Computed values

According to scalar-relativistic r²SCAN, the Se–Au pair (neutral atoms, isolated) (lowest electronic state found, spin-unrestricted) has an expectation value of the total spin-squared operator S² at r = 0.35 Å of 1.68, an expectation value of the total spin-squared operator S² at r = 0.4 Å of 0.75, an expectation value of the total spin-squared operator S² at r = 0.45 Å of 0.76, an expectation value of the total spin-squared operator S² at r = 0.5 Å of 0.76, an expectation value of the total spin-squared operator S² at r = 0.6 Å of 0.75 and an expectation value of the total spin-squared operator S² at r = 0.7 Å of 0.75.

At the scalar-relativistic r²SCAN level, the Ca–Ga pair (neutral atoms, isolated) (lowest electronic state found, spin-unrestricted) shows an expectation value of the total spin-squared operator S² at r = 1.1 Å of 0.76, an expectation value of the total spin-squared operator S² at r = 1.2 Å of 0.76, an expectation value of the total spin-squared operator S² at r = 1.3 Å of 0.76, an expectation value of the total spin-squared operator S² at r = 1.4 Å of 0.76, an expectation value of the total spin-squared operator S² at r = 1.5 Å of 0.76 and an expectation value of the total spin-squared operator S² at r = 1.6 Å of 0.76.

At the scalar-relativistic r²SCAN level, an isolated pair of neutral P and Ti atoms (lowest electronic state found, spin-unrestricted) shows an expectation value of the total spin-squared operator S² at r = 0.15 Å of 0.77, an expectation value of the total spin-squared operator S² at r = 0.2 Å of 0.76, an expectation value of the total spin-squared operator S² at r = 0.25 Å of 0.77, an expectation value of the total spin-squared operator S² at r = 0.3 Å of 3.75, an expectation value of the total spin-squared operator S² at r = 0.35 Å of 3.75 and an expectation value of the total spin-squared operator S² at r = 0.4 Å of 0.76.

According to scalar-relativistic r²SCAN, the Li–Ti pair (neutral atoms, isolated) (lowest electronic state found, spin-unrestricted) has an expectation value of the total spin-squared operator S² at r = 0.07 Å of 8.76, an expectation value of the total spin-squared operator S² at r = 0.1 Å of 8.75, an expectation value of the total spin-squared operator S² at r = 0.125 Å of 8.75, an expectation value of the total spin-squared operator S² at r = 0.15 Å of 0.75, an expectation value of the total spin-squared operator S² at r = 0.2 Å of 0.75 and an expectation value of the total spin-squared operator S² at r = 0.25 Å of 0.75.

At the scalar-relativistic r²SCAN level, the Hg–Bi pair (neutral atoms, isolated) (lowest electronic state found, spin-unrestricted) shows an expectation value of the total spin-squared operator S² at r = 1.6 Å of 0.75, an expectation value of the total spin-squared operator S² at r = 1.8 Å of 0.75, an expectation value of the total spin-squared operator S² at r = 2 Å of 0.75, an expectation value of the total spin-squared operator S² at r = 2.2 Å of 0.76, an expectation value of the total spin-squared operator S² at r = 2.4 Å of 3.76 and an expectation value of the total spin-squared operator S² at r = 2.6 Å of 3.77.

According to scalar-relativistic r²SCAN, the Na–K pair (neutral atoms, isolated) (lowest electronic state found, spin-unrestricted) has an expectation value of the total spin-squared operator S² at r = 0.125 Å of 0.00, an expectation value of the total spin-squared operator S² at r = 0.15 Å of 0.00, an expectation value of the total spin-squared operator S² at r = 0.2 Å of 0.00, an expectation value of the total spin-squared operator S² at r = 0.25 Å of 0.00, an expectation value of the total spin-squared operator S² at r = 0.3 Å of 0.00 and an expectation value of the total spin-squared operator S² at r = 0.35 Å of 2.00.

At the scalar-relativistic r²SCAN level, the Tc–Sn pair (neutral atoms, isolated) (lowest electronic state found, spin-unrestricted) shows an expectation value of the total spin-squared operator S² at r = 0.35 Å of 3.77, an expectation value of the total spin-squared operator S² at r = 0.4 Å of 0.78, an expectation value of the total spin-squared operator S² at r = 0.45 Å of 1.46, an expectation value of the total spin-squared operator S² at r = 0.5 Å of 15.77, an expectation value of the total spin-squared operator S² at r = 0.6 Å of 0.75 and an expectation value of the total spin-squared operator S² at r = 0.7 Å of 0.75.

At the scalar-relativistic r²SCAN level, an isolated pair of neutral Cl and Ir atoms (lowest electronic state found, spin-unrestricted) shows an expectation value of the total spin-squared operator S² at r = 0.7 Å of 0.00, an expectation value of the total spin-squared operator S² at r = 0.8 Å of 0.00, an expectation value of the total spin-squared operator S² at r = 0.9 Å of 2.01, an expectation value of the total spin-squared operator S² at r = 1 Å of 2.01, an expectation value of the total spin-squared operator S² at r = 1.1 Å of 2.01 and an expectation value of the total spin-squared operator S² at r = 1.2 Å of 2.01.

At the scalar-relativistic r²SCAN level, the Ca–Ca pair (neutral atoms, isolated) (lowest electronic state found, spin-unrestricted) shows an expectation value of the total spin-squared operator S² at r = 0.5 Å of 1.00, an expectation value of the total spin-squared operator S² at r = 0.6 Å of 2.00, an expectation value of the total spin-squared operator S² at r = 0.7 Å of 2.00, an expectation value of the total spin-squared operator S² at r = 0.8 Å of 6.00, an expectation value of the total spin-squared operator S² at r = 0.9 Å of 6.01 and an expectation value of the total spin-squared operator S² at r = 1 Å of 6.01.

At the scalar-relativistic r²SCAN level, an isolated pair of neutral Te and I atoms (lowest electronic state found, spin-unrestricted) shows an expectation value of the total spin-squared operator S² at r = 0.8 Å of 3.76, an expectation value of the total spin-squared operator S² at r = 0.9 Å of 1.76, an expectation value of the total spin-squared operator S² at r = 1 Å of 0.76, an expectation value of the total spin-squared operator S² at r = 1.1 Å of 0.76, an expectation value of the total spin-squared operator S² at r = 1.2 Å of 0.76 and an expectation value of the total spin-squared operator S² at r = 1.3 Å of 0.76.

At the scalar-relativistic r²SCAN level, the C–Ag pair (neutral atoms, isolated) (lowest electronic state found, spin-unrestricted) shows an expectation value of the total spin-squared operator S² at r = 1.6 Å of 3.77 and an expectation value of the total spin-squared operator S² at r = 1.8 Å of 3.77.

At the scalar-relativistic r²SCAN level, an isolated pair of neutral Xe and Tl atoms (lowest electronic state found, spin-unrestricted) shows an expectation value of the total spin-squared operator S² at r = 0.9 Å of 0.76, an expectation value of the total spin-squared operator S² at r = 1 Å of 0.77, an expectation value of the total spin-squared operator S² at r = 1.1 Å of 0.77, an expectation value of the total spin-squared operator S² at r = 1.2 Å of 0.76, an expectation value of the total spin-squared operator S² at r = 1.3 Å of 0.76 and an expectation value of the total spin-squared operator S² at r = 1.4 Å of 0.76.

At the scalar-relativistic r²SCAN level, the He–Ru pair (neutral atoms, isolated) (lowest electronic state found, spin-unrestricted) shows an expectation value of the total spin-squared operator S² at r = 1.3 Å of 2.00, an expectation value of the total spin-squared operator S² at r = 1.4 Å of 2.00, an expectation value of the total spin-squared operator S² at r = 1.5 Å of 2.00, an expectation value of the total spin-squared operator S² at r = 1.6 Å of 2.00, an expectation value of the total spin-squared operator S² at r = 1.8 Å of 6.01 and an expectation value of the total spin-squared operator S² at r = 2 Å of 6.00.

According to scalar-relativistic r²SCAN, the Li–Ni pair (neutral atoms, isolated) (lowest electronic state found, spin-unrestricted) has an expectation value of the total spin-squared operator S² at r = 1.3 Å of 0.76, an expectation value of the total spin-squared operator S² at r = 1.4 Å of 0.76, an expectation value of the total spin-squared operator S² at r = 1.5 Å of 0.76, an expectation value of the total spin-squared operator S² at r = 1.6 Å of 0.77 and an expectation value of the total spin-squared operator S² at r = 1.8 Å of 0.77.

At the scalar-relativistic r²SCAN level, the Ni–Kr pair (neutral atoms, isolated) (lowest electronic state found, spin-unrestricted) shows an expectation value of the total spin-squared operator S² at r = 0.6 Å of 0.17, an expectation value of the total spin-squared operator S² at r = 0.7 Å of 2.01, an expectation value of the total spin-squared operator S² at r = 0.8 Å of 0.00, an expectation value of the total spin-squared operator S² at r = 0.9 Å of 0.00, an expectation value of the total spin-squared operator S² at r = 1 Å of 0.00 and an expectation value of the total spin-squared operator S² at r = 1.1 Å of 0.00.

At the scalar-relativistic r²SCAN level, an isolated pair of neutral Te and Hf atoms (lowest electronic state found, spin-unrestricted) shows an expectation value of the total spin-squared operator S² at r = 1.5 Å of 2.47, an expectation value of the total spin-squared operator S² at r = 1.6 Å of 2.01, an expectation value of the total spin-squared operator S² at r = 1.8 Å of 0.74, an expectation value of the total spin-squared operator S² at r = 2 Å of 0.66, an expectation value of the total spin-squared operator S² at r = 2.2 Å of 0.66 and an expectation value of the total spin-squared operator S² at r = 2.4 Å of 0.69.

According to scalar-relativistic r²SCAN, the Rb–Nb pair (neutral atoms, isolated) (lowest electronic state found, spin-unrestricted) has an expectation value of the total spin-squared operator S² at r = 0.3 Å of 2.01, an expectation value of the total spin-squared operator S² at r = 0.35 Å of 0.00, an expectation value of the total spin-squared operator S² at r = 0.4 Å of 0.00, an expectation value of the total spin-squared operator S² at r = 0.45 Å of 0.00, an expectation value of the total spin-squared operator S² at r = 0.5 Å of 2.01 and an expectation value of the total spin-squared operator S² at r = 0.6 Å of 2.00.

According to scalar-relativistic r²SCAN, the Zn–Sn pair (neutral atoms, isolated) (lowest electronic state found, spin-unrestricted) has an expectation value of the total spin-squared operator S² at r = 0.7 Å of 0.00, an expectation value of the total spin-squared operator S² at r = 0.8 Å of 0.00, an expectation value of the total spin-squared operator S² at r = 0.9 Å of 0.00, an expectation value of the total spin-squared operator S² at r = 1 Å of 2.01, an expectation value of the total spin-squared operator S² at r = 1.1 Å of 2.01 and an expectation value of the total spin-squared operator S² at r = 1.2 Å of 2.01.

According to scalar-relativistic r²SCAN, the Mo–Xe pair (neutral atoms, isolated) (lowest electronic state found, spin-unrestricted) has an expectation value of the total spin-squared operator S² at r = 0.35 Å of 0.00, an expectation value of the total spin-squared operator S² at r = 0.4 Å of 2.01, an expectation value of the total spin-squared operator S² at r = 0.45 Å of 6.01, an expectation value of the total spin-squared operator S² at r = 0.5 Å of 6.01, an expectation value of the total spin-squared operator S² at r = 0.6 Å of 2.01 and an expectation value of the total spin-squared operator S² at r = 0.7 Å of 2.03.

At the scalar-relativistic r²SCAN level, the He–Fe pair (neutral atoms, isolated) (lowest electronic state found, spin-unrestricted) shows an expectation value of the total spin-squared operator S² at r = 0.25 Å of 2.01, an expectation value of the total spin-squared operator S² at r = 0.3 Å of 2.01, an expectation value of the total spin-squared operator S² at r = 0.35 Å of 2.01, an expectation value of the total spin-squared operator S² at r = 0.4 Å of 2.01, an expectation value of the total spin-squared operator S² at r = 0.45 Å of 2.01 and an expectation value of the total spin-squared operator S² at r = 0.5 Å of 2.01.

At the scalar-relativistic r²SCAN level, the Na–Te pair (neutral atoms, isolated) (lowest electronic state found, spin-unrestricted) shows an expectation value of the total spin-squared operator S² at r = 2.2 Å of 0.76 and an expectation value of the total spin-squared operator S² at r = 2.4 Å of 0.76.

According to scalar-relativistic r²SCAN, the Fe–Lu pair (neutral atoms, isolated) (lowest electronic state found, spin-unrestricted) has an expectation value of the total spin-squared operator S² at r = 1.3 Å of 0.76, an expectation value of the total spin-squared operator S² at r = 1.4 Å of 0.76, an expectation value of the total spin-squared operator S² at r = 1.5 Å of 0.76, an expectation value of the total spin-squared operator S² at r = 1.6 Å of 0.77, an expectation value of the total spin-squared operator S² at r = 1.8 Å of 1.03 and an expectation value of the total spin-squared operator S² at r = 2 Å of 1.25.

According to scalar-relativistic r²SCAN, the Rh–Hg pair (neutral atoms, isolated) (lowest electronic state found, spin-unrestricted) has an expectation value of the total spin-squared operator S² at r = 1.5 Å of 0.77, an expectation value of the total spin-squared operator S² at r = 1.6 Å of 0.76, an expectation value of the total spin-squared operator S² at r = 1.8 Å of 0.75, an expectation value of the total spin-squared operator S² at r = 2 Å of 0.75, an expectation value of the total spin-squared operator S² at r = 2.2 Å of 0.93 and an expectation value of the total spin-squared operator S² at r = 2.4 Å of 1.10.

According to scalar-relativistic r²SCAN, the Li–In pair (neutral atoms, isolated) (lowest electronic state found, spin-unrestricted) has an expectation value of the total spin-squared operator S² at r = 0.1 Å of 2.01, an expectation value of the total spin-squared operator S² at r = 0.125 Å of 2.01, an expectation value of the total spin-squared operator S² at r = 0.15 Å of 2.01, an expectation value of the total spin-squared operator S² at r = 0.2 Å of 2.01, an expectation value of the total spin-squared operator S² at r = 0.25 Å of 2.02 and an expectation value of the total spin-squared operator S² at r = 0.3 Å of 2.02.